Calculated properties

* substitutional nitrogen impurity (N_O) in amorphous In-Ga-Zn-O of composition In:Ga:Zn = 2:2:1, substituting for O that had bonds to Ga (1.93 Å), In (2.09 and 2.15 Å) and Zn (2.15 Å), n-type limit (EF at CBM), ½N2 and ½O2 reservoirs: r²SCAN (remark: a learned potential made the glass; not checked against measurements, and a related check on crystals missed; one site in one model) charged-state formation energy (q = +1) 5.77 eV, charged-state formation energy (q = -1) 4.43 eV
* N on O's site in amorphous InGaZnO4 of low density (5.24 g/cm³), mean over sites, Fermi level at the conduction band minimum, against ½N2 and ½O2: r²SCAN (remark: a learned potential made the glass; not checked against measurements, and a related check on crystals missed) charged-state formation energy (q = +1) 5.71 eV, charged-state formation energy (q = -1) 3.99 eV
* cyclo-[C(CH)CCCHCH] on Si-terminated NiSi2(111): RPBE//rev-vdW-DF2 (remark: the same calculation in rev-vdW-DF2 missed its lab check) E_f (vs. CH4(g), H2(g)) 9.96 eV
* Ta((CH3)3CN)(N(CH3)2)3(NH) adsorbed on N-terminated ε-TaN(10-11): RPBE//rev-vdW-DF2 (remark: the same calculation in rev-vdW-DF2 missed its lab check) E_f (vs. Ta(s), CH4(g), NH3(g), H2(g)) 8.37 eV
* OH adsorbed on Rh(111) with an O precoverage of 6.0 nm⁻², slab area 1.01 × 10⁻¹⁴ cm² per cell: optB88-vdW//rev-vdW-DF2 (remark: the same calculation in rev-vdW-DF2 missed its lab check on clean surfaces) E_f (vs. H2O(g), H2(g)) 0.32 eV, E_ads − E_ads(clean surface), positive if weaker 0.37 eV
* Mo(CH2CHCH2)3 adsorbed on the Mo(110) surface: rev-vdW-DF2 (remark: this method missed its lab check) energy of formation from Mo(s), CH4(g) and H2(g) 5.53 eV
* SiClF adsorbed on Si-terminated Mo3Si(110): RPBE//rev-vdW-DF2 (remark: the same calculation in rev-vdW-DF2 missed its lab check) formation energy relative to HF(g), SiH4(g), HCl(g) and H2(g) -2.05 eV
* Al(CH3CH(CH3)O)(C2H5) on the Al-terminated γ-TiAl(110) surface: rev-vdW-DF2 (remark: this method missed its lab check) E_f (vs. Al(s), CH4(g), H2O(g), H2(g)) 0.86 eV
* Al(CH3) adsorbed on W(110): rev-vdW-DF2 (remark: this method missed its lab check) energy of formation from Al(s), CH4(g) and H2(g) -0.79 eV
* substitutional chlorine impurity (Cl_O) in amorphous In-Ga-Zn-O of composition In:Ga:Zn = 2:1:1, mean across sites, EF at CBM, reservoirs ½Cl2 and ½O2: HISS (remark: a learned potential made the glass; not checked against measurements) charged-state formation energy (q = +1) 2.42 eV
* Co(CO)3 adsorbate on the Al/Co-terminated CoAl(110) facet: rev-vdW-DF2 (remark: this method missed its lab check) E_f (vs. Co(s), CH4(g), H2O(g), H2(g)) 3.40 eV
* interstitial F in amorphous Ga-Zn oxide (Ga:Zn = 2:1), at a site where it rests at charge -1 as a fluoride ion, with F bonded to Ga at 1.92 Å, Zn at 2.10 Å, Fermi level at the conduction band minimum, against ½F2: r²SCAN (remark: a learned potential made the glass; not checked against measurements; one site in one model) charged-state formation energy (q = -1) -3.61 eV
* BN adsorbate on the Ni/Si-terminated NiSi(111) facet: rev-vdW-DF2 (remark: this method missed its lab check) formation energy relative to BH3(g), NH3(g) and H2(g) -1.21 eV
* Si vacancy near the interface of pseudomorphic Si0.5Ge0.5 on Si(001), 2.0 Å into the Si from interface 1, at a site bonded to 4 Si, Fermi level at the VBM of Si0.5Ge0.5, against Si: r²SCAN (remark: one site in one model; not checked against measurements) ΔHf (q = -2) 4.02 eV
* intact O2 molecule in the interstitial space of amorphous In–Ga–Zn oxide (In/Ga/Zn = 1/3/6), vs. gas-phase O2, Fermi level set to the CB edge, site by a void, relaxed structure for q = 0: triplet O2, zero metal coordination on each O: HISS (remark: a learned potential made the glass; not checked against measurements, and a related check on crystals missed; without dispersion; one site in one model; includes a lasting rearrangement of the glass) charged-state formation energy (q = -2) -2.29 eV
* interstitial chlorine in amorphous gallium zinc oxide (Ga:Zn = 1:5), where the charge -1 state is a chloride ion with Cl bound to one Zn at 2.29 Å and another at 2.41 Å, Fermi energy at the conduction band edge, relative to half a Cl2 molecule: HISS (remark: a learned potential made the glass; not checked against measurements; one site in one model) charged-state formation energy (q = -1) -2.33 eV
* CH3C(CH)O adsorbed on the Co(0001) surface: optB88-vdW//rev-vdW-DF2 (remark: the same calculation in rev-vdW-DF2 missed its lab check) formation energy relative to CH4(g), H2O(g) and H2(g) 2.55 eV
* atomic hydrogen adsorbed on iridium (111) with CH3C preadsorbed at 5.8 per nm², slab area 1.03 × 10⁻¹⁴ cm² per cell: optB88-vdW//rev-vdW-DF2 (remark: the same calculation in rev-vdW-DF2 missed its lab check on clean surfaces) ΔEf (vs. H2(g)) -0.37 eV, E_ads − E_ads(clean surface), positive if weaker 0.10 eV
* Al(N(CH3)2)3F surface species on the Al-terminated (110) facet of Al3Ti: r²SCAN+rVV10//rev-vdW-DF2 (remark: the same calculation in rev-vdW-DF2 missed its lab check) formation energy w.r.t. Al(s) + CH4(g) + NH3(g) + HF(g) + H2(g) 1.31 eV
* substitutional nitrogen impurity (N_O) in amorphous In-Ga-Zn-O of composition In:Ga:Zn = 3:2:1, Fermi level at the conduction band edge, reference states ½N2 and ½O2, oxygen site with original nearest neighbors Zn (2.01 Å) and In (2.04, 2.10 Å): HSE06 (remark: a learned potential made the glass; not checked against measurements, and a related check on crystals missed; one site in one model) charged-state formation energy (q = +1) 5.15 eV, charged-state formation energy (q = -1) 3.61 eV
* O_i defect in amorphous In-Ga-Zn oxide, cation ratio In:Ga:Zn = 4:1:1, at a site where it rests at charge 0 as a peroxide ion, with O bonded to In at 2.21 Å, In at 2.24 Å, and O bonded to In at 2.16 Å, In at 2.19 Å, In at 2.36 Å, Fermi level at the conduction band minimum, against ½O2: HISS (remark: a learned potential made the glass; not checked against measurements, and a related check on crystals missed; one site in one model) charged-state formation energy (q = 0) 0.64 eV, charged-state formation energy (q = -2) -1.40 eV
* cyclo-CCCH(O)CHCHCH adsorbed on Ru(10-11): optB88-vdW//rev-vdW-DF2 (remark: the same calculation in rev-vdW-DF2 missed its lab check) formation energy relative to H2O(g), CH4(g) and H2(g) 5.58 eV
* CH3N(CH3)CH2CHN(CH3)CH3 adsorbate on the Al/Ni-terminated NiAl(110) facet: r²SCAN+rVV10//rev-vdW-DF2 (remark: the same calculation in rev-vdW-DF2 missed its lab check) formation energy relative to CH4(g), NH3(g) and H2(g) 5.45 eV
* CH2CCHC adsorbate on the Co/Si-terminated CoSi(100) facet: RPBE//rev-vdW-DF2 (remark: the same calculation in rev-vdW-DF2 missed its lab check) E_f (vs. CH4(g), H2(g)) 6.14 eV